{"formula": "Na3Cl2Br", "sg": "I4/mmm", "xc": "r2SCAN+D3(BJ)", "remark": "doubtful: it includes the strain energy of another functional's geometry", "formation energy [eV/atom]": -2.09}
{"formula": "Ga4SeS3", "sg": "Cm", "xc": "r2SCAN+rVV10", "remark": "doubtful: it includes the strain energy of another functional's geometry", "formation energy [eV/atom]": -0.77}
{"formula": "vacancy-ordered double perovskite rubidium chloroplatinate", "xc": "MACE-MPA-0 (machine-learned potential)", "formation energy [eV/atom]": -1.36, "lab value": "formation enthalpy -1245.6 kJ/mol (298 K)"}
{"formula": "thortveitite-type indium pyrosilicate", "xc": "MACE-MPA-0+D3(BJ) (machine-learned potential)", "formation energy [eV/atom]": -2.48}
{"formula": "Ti2GeO6", "sg": "C2", "xc": "SevenNet-l3i5 (machine-learned potential)", "formation energy [eV/atom]": -2.55}
{"formula": "HgNa2SI", "sg": "P4/mmm", "xc": "DFT (PBEsol)", "remark": "doubtful: it includes the strain energy of another functional's geometry", "formation energy [eV/atom]": -0.85}
{"formula": "Pt3Sc2Si2", "sg": "Pbam", "xc": "optB88-vdW", "remark": "doubtful: it includes the strain energy of another functional's geometry", "formation energy [eV/atom]": -1.14}
{"formula": "GaSc2PO7", "sg": "Cm", "xc": "DFT (PBEsol)", "remark": "doubtful: it includes the strain energy of another functional's geometry", "formation energy [eV/atom]": -2.83}